{"compound": "Sc2Al3Ge2 (scandium aluminum germanide)", "space_group": "C2/m", "method": "SevenNet-0 (machine-learned potential)", "E_f [eV/atom]": -0.51}
{"compound": "Cs4Sb2O5", "space_group": "Cm", "method": "PBEsol", "remark": "doubtful", "hole conductivity effective mass (directional harmonic mean) [m₀]": 2.042}
{"compound": "Pt-Cu compound Pt3Cu", "space_group": "C2/m", "system": "neutral point defect V_Pt (next to 12 Pt), 36-atom cell, Pt-rich", "method": "PET-MAD-S 1.6 (machine-learned potential)", "defect formation enthalpy ΔH_f [eV]": 0.92}
{"compound": "c-Hf3N4", "system": "point defect Ir_Hf, 1 in 12", "method": "MACE-MPA-0 (machine-learned potential)", "substitutional energy [eV]": 6.63}
{"compound": "Gd2Ge2O7", "space_group": "C2/m", "method": "r2SCAN", "net magnetic moment μ [μ_B/atom]": 1.27}
{"compound": "MgHN (110)", "space_group": "Ama2", "system": "7.0 Å film", "method": "rev-vdW-DF2", "ionisation energy [eV]": 4.75}
{"compound": "La2FeIr4Ge3 (lanthanum iron iridium germanide)", "space_group": "P-4m2", "system": "neutral point defect Ar_i, 30-atom cell", "method": "r2SCAN", "remark": "not the ground state", "D(E) averaged from about 0.4 eV below to about 0.4 eV above E_F [states/eV per atom]": 0.469, "spin polarization around the Fermi energy [%]": -14.24, "net μ_spin per cell [Bohr magnetons]": 8.987, "largest on-site spin moment [Bohr magnetons]": 3.170}
{"compound": "Cs2PtCl2Br2", "space_group": "Pmm2", "system": "neutral point defect V_Cl, 28-atom cell, from the pure elements", "method": "r2SCAN", "defect formation enthalpy ΔH_f [eV]": 2.99}
{"compound": "Mo8Ga40Ge (molybdenum gallium germanide)", "space_group": "R-3", "system": "neutral point defect V_Ga (site 7 of 8), 49-atom cell, from the pure elements", "method": "r2SCAN", "defect formation enthalpy ΔH_f [eV]": 1.07}
{"compound": "HfVSnS6 (hafnium vanadium tin sulfide)", "space_group": "Cm", "system": "2D form, 1 layer", "method": "rVV10", "cleavage energy [J/m²]": 0.39}
{"compound": "U2Pt2In", "space_group": "P42/mnm", "system": "(100) surface, 11.1 Å film", "method": "r2SCAN", "remark": "doubtful: the cells may differ in a second way, such as a distortion that only some of them made, so their differences needn't come from the stated change", "E_vac − E_F [eV]": 3.23}
{"compound": "Sc-Ga-Al compound ScGaAl", "space_group": "Pnma", "system": "(010) surface plane, 8.1 Å film", "method": "HSE06", "E_vac − E_F [eV]": 4.19}
{"compound": "cubic antiperovskite Ca3GeO", "space_group": "Pm-3m", "system": "Ti substituting for Ca, 1 in 24", "method": "r2SCAN", "remark": "doubtful: the run may have ended in a false, metastable or unconverged electronic or spin state", "theoretical HOMO-LUMO gap [eV]": 0.000}
{"compound": "Ag2HfCl6", "system": "Zn substituting for Ag in a sheet, 1 in 8", "method": "r2SCAN", "electron affinity [eV]": 4.14}
{"compound": "MnCoNiSe3 (manganese cobalt nickel selenide)", "space_group": "P2_1/m", "system": "2D form, 1 layer", "method": "r2SCAN", "remark": "doubtful: it includes the strain energy of another functional's geometry", "E_f [eV/atom]": -0.37}
{"compound": "ScZn3AlO6 (scandium zinc aluminum oxide)", "space_group": "R3m", "system": "point defect Ga_Zn (site 2 of 3), 1 in 12", "method": "HSE06", "theoretical widest gap in the density of states around E_F [eV]": 3.364, "theoretical HOMO-LUMO gap [eV]": 0.000}
{"compound": "Ag3AsS4", "space_group": "Pmn2_1", "system": "point defect Ga_As, 1 in 4", "method": "HSE06", "theoretical HOMO-LUMO gap [eV]": 0.000}
{"compound": "La-Ag-Cu compound La2Ag3Cu2", "space_group": "C2/m", "method": "r2SCAN", "D(E) averaged from about 0.4 eV below to about 0.4 eV above E_F [states/eV per atom]": 0.596}
{"compound": "Hf4GaSi (hafnium gallium silicide)", "space_group": "I422", "method": "PBEsol", "E_f [eV/atom]": -0.62}
{"compound": "Zn3Mo2O9 (zinc molybdenum oxide)", "space_group": "P2_1/m", "system": "point defect Cd_Mo (site 2 of 2), 1 in 4", "method": "vdW-DF2", "remark": "doubtful: it includes the strain energy of another functional's geometry", "substitutional energy [eV]": 11.42}
{"compound": "KIO3", "space_group": "R3", "system": "neutral point defect V_O (site 3 of 4), 40-atom cell, from the pure elements", "method": "PBEsol", "defect formation enthalpy ΔH_f [eV]": 1.75}
{"compound": "Mn2ZnC", "space_group": "R-3m", "system": "(11-20) surface, 7.0 Å film", "method": "r2SCAN", "D(E) averaged from about 0.2 eV below to about 0.2 eV above E_F [states/eV per atom]": 0.512, "spin polarization around the Fermi energy [%]": -11.80, "largest on-site spin moment [Bohr magnetons]": 3.284}
{"compound": "ordered Cd0.4Hg0.4Zn0.2S", "space_group": "F222", "system": "point defect Ga_Hg, 1 in 6", "method": "PBEsol", "substitutional energy [eV]": -0.37}
{"compound": "W-Mo-Co compound WMo2Co2", "space_group": "I4mm", "system": "(110) surface plane, 4.4 Å film", "method": "HSE12", "net magnetic moment μ [μ_B/atom]": 0.48}
{"compound": "Sc-Au-Ga compound Sc3Au2Ga4", "space_group": "C2/m", "system": "(001) surface plane, 14.6 Å film", "method": "SG4", "D(E) averaged from about 0.2 eV below to about 0.2 eV above E_F [states/eV per atom]": 0.494}
{"compound": "Rh-In-Bi compound RhInBi", "space_group": "F-43m", "system": "point defect Fe_Rh, 1 in 8", "method": "LDA", "D(E) averaged from about 0.4 eV below to about 0.4 eV above E_F [states/eV per atom]": 0.543, "spin polarization around the Fermi energy [%]": -15.96, "net μ_spin per cell [Bohr magnetons]": 1.933, "largest on-site spin moment [Bohr magnetons]": 2.276}
{"compound": "MoCoNi2Si5 (molybdenum cobalt nickel silicide)", "space_group": "I-4m2", "method": "rev-vdW-DF2", "D(E) averaged from about 0.4 eV below to about 0.4 eV above E_F [states/eV per atom]": 0.454}
{"compound": "TiW3", "space_group": "Immm", "system": "(010) surface, 8.9 Å film", "method": "MS-B86bl", "D(E) averaged from about 0.2 eV below to about 0.2 eV above E_F [states/eV per atom]": 0.948}
{"compound": "Tc2P3 (technetium phosphide)", "space_group": "C2/m", "system": "neutral point defect C_i, 30-atom cell", "method": "r2SCAN", "D(E) averaged from about 0.4 eV below to about 0.4 eV above E_F [states/eV per atom]": 0.295}
{"compound": "Y8GaP3Se4", "space_group": "R-3m", "system": "point defect Te_Se (site 2 of 2), 1 in 8", "method": "r2SCAN", "lattice parameter a [Å]": 8.146, "unit cell dimension c [Å]": 20.24, "mean distance between the dopant and its 6 nearest neighbours [Å]": 3.050, "relative change in volume per atom [%]": 1.385}
{"compound": "NiTa2S6 (nickel tantalum sulfide)", "space_group": "C2/m", "system": "2D form, 1 layer", "method": "HSE06+D3(BJ)", "remark": "doubtful", "theoretical energy band gap [eV]": 0.34}
{"compound": "TaTi5C4Si2", "space_group": "P-3m1", "system": "substitutional vanadium on the Ti site (site 1 of 3), 1 in 20", "method": "r2SCAN+SOC", "D(E) averaged from about 0.4 eV below to about 0.4 eV above E_F [states/eV per atom]": 0.321}